1. Be2Ge2PSbAs2 in #6, ordered P1 structure with 50% unlike-atom pairs: TASK (remark: doubtful: a label or description may not fit the structure that was computed) calculated band gap 0.00 eV
2. intermetallic Ti8Ru3Ag in #123: SCAN+rVV10 calculated band gap 0.00 eV
3. strontium calcium osmium hydride (SrCaOsH6) in #216: PBEsol calculated band gap 2.49 eV
4. platinum tantalum telluride (PtTa2Te6) in #12: rev-vdW-DF2 calculated band gap 0.00 eV